DFT results

fluorinated wz-ZnO(10-10), 11.9 F nm⁻², ligand transfer F* + AlCl(CH3)2 → Cl* + AlF(CH3)2, which hands Cl to a top Zn atom (originally bonded to 4 F and 1 O), 1.34 nm² surface cell by r²SCAN+rVV10 (remark: the surface is metastable, as it has a lower form) → transition-state Bader charge of the reacting Zn atom 1.41 e, transition-state Bader charge of the reacting F atom -0.89 e, transition-state Bader charge of the reacting Al atom 2.41 e, transition-state Bader charge of the reacting Cl atom -0.63 e